Computed values

Task: estimate the r2SCAN+D3(BJ) result for a (100) slab of Ir₃Zn [#139] (film thickness 5.7 Å).
Answer: work function φ 5.34 eV

Q: What does HSE12s give for a (100) slab of ditantalum silicide [#62] (film thickness 16.8 Å)?
A: The work function φ is 3.69 eV.

Task: estimate the DFT (PBEsol) result for a (001) slab of SrCaAg₃ [#63] (film thickness 9.3 Å).
Answer: work function φ 3.28 eV

Task: estimate the DFT (PBEsol) result for the (110) surface of FeBiO4 [I41md] (7.3 Å film).
Answer: work function φ 5.83 eV